| Compound | Space group | Case | Theory | Longest Se–X distance (X = first-shell neighbor) [Å] | Average lateral strain [%] |
|---|---|---|---|---|---|
| Mn2SeTe | P2/m, no. 10 | +3% uniaxial strain along [001] | r2SCAN | 2.902 | -0.640 |